1. fourth transition state in the aqueous cleavage of the Si-F bond of Si(OSiH3)3-F (a cluster model of fluorinated SiO2) by water, 3 further explicit waters, in pure water, associative path; at this point: Si-F breaks and 2 H transfers: B3LYP-D4/C-PCM d(Si–F) for the bond to the leaving group 1.906 angstrom, absolute value of the imaginary frequency 202 cm^-1
2. clean Ru(0001) surface, reaction Hf(MeCp)2Me(OMe) → C14H19HfO* + H* (by C-H scission; Hf(MeCp)2Me(OMe) = methoxo(methyl)bis(methylcyclopentadienyl)hafnium) at a full inhibitor layer of trimethoxy(propyl)silane (bound by Si(nPr)(OMe)3 → SiC6H15O3* + ½ H2; 1.9 per nm²), less one molecule per cell,, 1.57 nm² supercell: rev-vdW-DF2//r2SCAN+rVV10 (remark: not checked against measurements; an unconfirmed saddle; other bonds change too) ETS relative to the separated reactants -0.45 eV, reaction barrier from the adsorbed state 0.96 eV, change in transition-state energy on inhibition, inhibited minus uninhibited, most favourable site on each surface 1.28 eV
3. bare bixbyite In2O3(111), reaction InCl3* + THF(g) → InCl3(THF)* at a top In atom (originally bonded to 5 O), 1.78 nm² cell: ωB97M-V//r2SCAN+rVV10 (remark: not checked against measurements; a state may be metastable; the last uptake includes an O atom's return to its site) energy of reaction for ligand uptake -0.74 eV
4. chlorine–titanium neutral-atom pair in isolation, lowest-energy electronic solution found, interaction potential in units of the bare nucleus–nucleus Coulomb energy: scalar-relativistic r2SCAN (remark: not checked against measurements) screening function at an interatomic distance of 0.5 Å 0.0763, screening function at an interatomic distance of 0.6 Å 0.0549, screening function at an interatomic distance of 0.7 Å 0.0404
5. gas-phase reaction BMe2(NSi2H6) → BMe2 + NSi2H6, NSi2H6: disilylamido: r2SCAN-D4//PBE0-D3(BJ) (remark: not checked against measurements) enthalpy of bond dissociation at 298 K 524.0 kJ mol⁻¹
6. surface reaction Ti(NH)F3_ads → TiNF3_ads + H_ads on TiN(100), N/Ti termination: harmonic transition-state theory on RPBE//rev-vdW-DF2 log10 of the forward rate coefficient in s⁻¹ at 200 °C -2.8, log10 of the forward rate coefficient in s⁻¹ at 300 °C -0.1, log10 of the forward rate coefficient in s⁻¹ at 400 °C 1.8, log10 of the site-normalized backward rate constant in s⁻¹ at unit coverages, 300 °C 7.0
7. reaction Hf(N(CH3)2)* → Hf* + N(CH3)2* on Si-terminated HfSi(210) (axes b < c < a): r2SCAN+rVV10//rev-vdW-DF2 (remark: the same calculation in rev-vdW-DF2 missed its lab check) activation barrier relative to the adsorbed reactant 1.63 eV
8. Al(CH3)2Cl2(ads) on Al3Ta(110) with Al termination: r2SCAN+rVV10//rev-vdW-DF2 (remark: the same calculation in rev-vdW-DF2 missed its lab check) E_f (vs. Al(s), CH4(g), HCl(g), H2(g)) -2.79 eV
9. low-density amorphous structure of InGaZnO4 at 5.53 grams per cubic centimetre, Zn atom (with a share of the trapped electrons; neighbours O at 1.96, 2.09 and 2.34 Å; nearest metal Zn at 2.49 Å; 2.47 Å from the defect) at interstitial H (charge -1; as a hydroxyl; nearest metals Ga at 2.4 Å, Zn at 2.5 Å, Zn at 2.5 Å, Zn at 2.9 Å and Ga at 3.1 Å): DFT (r2SCAN) (remark: such values missed their lab check; a learned potential made the glass; it may ionize in a larger cell; metals trap two of the electrons, and in HSE06 such forms are almost never as stable as charge +1; includes a lasting rearrangement of the glass; the sign means little, as η is near 1) ⁶⁷Zn quadrupole coupling C_Q (eQV_zz/h) 30.6 MHz, electric field gradient asymmetry parameter 0.96
10. [Al(C4H5O6)(H2O)4]2+ = [Al(C4H4O6)(H2O)4]+ + H+ (aqueous), ligand, in any protonation state: L-tartrate: ωB97M-V/C-PCM//B3LYP-D4 with no outer waters and a literature proton hydration energy (remark: the same calculation in ωB97M-V/SMD missed its lab check) negative base-10 logarithm of the acid dissociation constant at 25 °C -9.8
11. lithium and zirconium co-doped zinc blende GaN, 4.17 at.% Li and 8.33 at.% Zr on the cation sublattice, 0 GPa, Ga42Zr4Li2N48 quasirandom supercell, single configuration: r2SCAN+rVV10 effective coordination number (ECN) of N 3.9, average first-shell bond length of N 1.960 angstrom
12. wurtzite Al0.75Sc0.25N doped with Mg on 6.25% of cation sites and charge-compensated by vacancies on 2.08% of the N sites, 0 GPa, Al33Sc12Mg3N47 quasirandom supercell, single configuration: DFT (LDA) (remark: the same calculation in r2SCAN+rVV10 missed its lab check) square of the thickness-mode electromechanical coupling factor kt 23.1 %
13. InAs (F-43m) with a substitutional magnesium concentration of 1.1×10²¹ cm⁻³ (6.25% of the indium sublattice), non-SOC calculation, ordered array of charge-neutral dopants, undoped r2SCAN+rVV10 cell parameters: LAK on r2SCAN geometries (remark: not checked against measurements) band velocity at the Fermi surface normalized to the undoped band's (corrected for the dopant array's band folding) 0.95, unfolded spectral weight at the Fermi level 97 %, Mg-projected weight of the band at EF 0.7 %, host band weight on the substitution site before doping (at the Fermi surface) 1.7 %
14. a Si dangling bond (backed by three O) near the interface of SiO2 on the polar faces of 4H-SiC, 4.6 Å into the amorphous SiO2 from interface 1, the Si face, (0001), of 4H-SiC against SiO2, total charge 0, reaction: Si• + H2O → Si-OH + H: DFT (r2SCAN) (remark: one path at one site in one model; a higher saddle may be missing; more than one step, with one saddle converged; not checked against measurements) energy barrier from the initial state to the transition state 0.59 eV, reverse activation energy 1.07 eV
15. half-OH, half-H terminated Si(100)-(2×1) surface (one of each per dimer, every OH on the same side of the row), etch step (*Si)2(*SiH)Si(OH) + HF(g) + HF(g) → (*Si)(*SiH)SiF(OH) + *SiH + HF(g) (HF breaking the Si-Si back bond, with a second HF as the proton's relay), 1.18 nm² surface cell: transition-state theory on rev-vdW-DF2//r2SCAN+rVV10 (remark: r2SCAN+rVV10 missed its lab check on barriers) log10 of the unimolecular rate constant in s⁻¹ at 25 °C, adsorbed state to transition state -10.6, log10 of the unimolecular rate constant in s⁻¹ at 250 °C, adsorbed state to transition state -0.3, log10 of the unimolecular rate constant in s⁻¹ at 600 °C, adsorbed state to transition state 5.3
16. amorphous indium gallium zinc oxide with an atomic ratio of In:Ga:Zn = 3:1:2, O atom (bonded to 2 In and 1 Ga at 1.85 to 2.20 Å), defect-free quenched configuration #3: r2SCAN with semicore states (remark: such values missed their lab check; a learned potential made the glass) ¹⁷O quadrupolar coupling constant C_Q 5.05 MHz
17. Ta(NH)I2 adsorbed on the N termination of epsilon-TaN(10-11): optB88-vdW//rev-vdW-DF2 (remark: the same calculation in rev-vdW-DF2 missed its lab check) E_f (vs. Ta(s), HI(g), NH3(g), H2(g)) -6.16 eV
18. CO2 adsorbed on the clean, buckled-dimer Ge(100)-p(2×2) surface, associative (non-dissociative) adsorption at 0.78 nm⁻²: r2SCAN+rVV10 surface deformation energy 0.00 eV, E_def(adsorbate) 0.00 eV, interaction energy between the distorted adsorbate and distorted surface -0.28 eV, nonlocal correlation contribution to the adsorption energy (dispersion) -0.14 eV, zero-point vibrational energy difference upon adsorption 0.01 eV, harmonic wavenumber of the highest-frequency adsorbate mode 2397 cm^-1
19. amorphous hydrogenated silicon carbonitride (a-SiCN:H) containing 39 at.% hydrogen (Si36N22C28H54 model), reaction Si-CH3 + CH3OH → Si-OCH3 + CH4 of one molecule with one Si-CH3 bond, at one representative 1.87 Å Si–C bond, attacked Si coordinated by 1 H and 3 C, leaving C by 3 H and 1 Si at 105°, 113° and 114° to that bond: PBE0-D3(BJ) on r2SCAN+rVV10 geometries (remark: the same calculation in r2SCAN+rVV10 missed its lab check on reaction energies; the glass is a bond-switching model) ΔE_rxn (vs. free molecule + empty glass, by-product removed to the gas phase, negative = favourable) -1.18 eV
20. pseudomorphic Re/Pt(110): RPBE (remark: the same calculation in r2SCAN+rVV10 missed its lab check on wetting; the program warned about an electronic state) formation energy per atom of monolayer 2 relative to the unstrained bulk metal 0.02 eV, formation energy per atom of monolayer 3 relative to the unstrained bulk metal -0.24 eV
21. amorphous Si3N4 with one added Ba atom, charge state 0, averaged over the lowest-energy site in each cell: HSE06 on r2SCAN geometries (remark: not checked against measurements; a learned potential made the glass; the guest binds to a flaw of the glass in some cells) solution energy with a gas-phase Ba atom as reference -3.60 eV
22. Ru(CH3C(O)CC(CH3)O)(acac)2 adsorbed on Ru/Si-terminated CsCl-type RuSi(110), acac: acetylacetonate: rev-vdW-DF2 net Bader charge of the adsorbate -1.48 e, adsorption-induced work function change at a coverage of one adsorbate per 1.7 nm² -1.66 eV, highest adsorbate normal-mode frequency (harmonic approximation) 3105 cm^-1
23. (001)-oriented ferroelectric KNbO3 film (P4mm) sandwiched between short-circuited iridium-terminated IrAl(001) electrodes, 17 cation layers, KO-terminated, CsCl-type IrAl strained to match the film, abrupt interfaces, single domain: TASK on r2SCAN+rVV10 geometries (remark: not checked against measurements; the electrode is strained by up to 6.1%; sensitive to the k-mesh; carriers spilled into the film in r2SCAN+rVV10, so barriers and fields reflect a pinned band edge, not the interface) out-of-plane electric field Ez inside the film (negative if antiparallel to P) -3.0 MV/cm
24. InP (space group F-43m) doped with 3.1×10²⁰ cm⁻³ C occupying 1.56% of the P sublattice, non-SOC calculation, ordered array of charge-neutral dopants, undoped r2SCAN+rVV10 cell parameters: DFT (r2SCAN) (remark: not checked against measurements) band velocity at the Fermi surface normalized to the undoped band's (corrected for the dopant array's band folding) 0.98, unfolded spectral weight at the Fermi level 98 %, C-projected weight of the band at EF 1.7 %, host band weight on the substitution site before doping (at the Fermi surface) 1.2 %